Mg substituting for Ti at the coincidence interface of C54 TiSi2(001) with Si-terminated 3C-SiC(111), solute on the Ti sublattice 3.4 Å from the interface plane, one solute atom per 0.59 nm² of interface, 3:7 surface-cell coincidence, in-plane rotation of 10.7°, in-plane strains of 1.6% and 1% in SiC, a the shortest and c the longest lattice vector; DFT (r2SCAN) (remark: not checked against measurements; an idealized interface, with no sites tried inside the SiC); solute binding energy relative to a substitutional site in bulk TiSi2, negative if bound -0.63 eV
Ti→Cl substitution at the coincident-site-lattice interface of C54 TiSi2(001) and 2H (wurtzite) AlN(000-1) with N termination, solute on the Ti sublattice 1.6 Å from the interface plane, one solute atom per 0.79 nm² of interface, 4:9 surface-cell coincidence, in-plane rotation of 0.1°, in-plane strains of 2.5% and 1.9% in AlN, a the shortest and c the longest lattice vector; DFT (r2SCAN) (remark: not checked against measurements; an idealized interface, with no sites tried inside the AlN; the solute relaxes over 1 Å off that site); solute binding energy relative to a substitutional site in bulk TiSi2, negative if bound -2.59 eV
Ti-site Mn at the (131) twin boundary in the C54 phase of TiSi2, in place of one titanium atom 0.4 Å off the boundary plane, one impurity atom per 0.73 nm², indexed with a < b < c; DFT (r2SCAN) (remark: not checked against measurements); solute binding energy relative to a substitutional site in bulk TiSi2, negative if bound 0.05 eV
P in place of Si at the coincidence-lattice heterointerface of C54 TiSi2(001) and N-terminated TiN(111), a single solute atom per 1.38 nm², 7:19 in-plane cell ratio, misoriented by 4.2°, TiN strained -3.1%/-3.6%, shortest axis taken as a and longest as c; DFT (r2SCAN) (remark: not checked against measurements; an idealized interface, with no sites tried inside the TiN; may depend strongly on the coverage); segregation energy at the most stable site, relative to a substitutional site in bulk TiSi2 (negative = favorable segregation) -0.22 eV